Simulation summary

Crystal & Symmetry & Functional & Volume per atom [Å^3/atom] \\
\hline
Mg$_2$PbSnTe$_4$ & Pmm2, #25 & r2SCAN+rVV10 & 30 \\